Calculated properties

According to DFT-r2SCAN, Ag₅BiSe₅ (No. 12) has a volume-normalised absorption cross-section of a small spherical particle in water over 400–700 nm of 12 μm²/μm³ and a volume-normalised absorption cross-section of a small spherical particle in water over 700–1350 nm of 11 μm²/μm³.
According to DFT-r2SCAN, WPt₅Zn₄ (No. 123) has a volume-normalised absorption cross-section of a small spherical particle in water over 400–700 nm of 17 μm²/μm³ and a volume-normalised absorption cross-section of a small spherical particle in water over 700–1350 nm of 4.4 μm²/μm³.
At the DFT-r2SCAN level, AgRuO3 (Pmmm) shows a volume-normalised absorption cross-section of a small spherical particle in water over 400–700 nm of 16 μm²/μm³ and a volume-normalised absorption cross-section of a small spherical particle in water over 700–1350 nm of 11 μm²/μm³.
According to DFT-r2SCAN, Sr₂Rh₃PtSn₄ (No. 115) has a volume-normalised absorption cross-section of a small spherical particle in water over 400–700 nm of 31 μm²/μm³ and a volume-normalised absorption cross-section of a small spherical particle in water over 700–1350 nm of 5.9 μm²/μm³.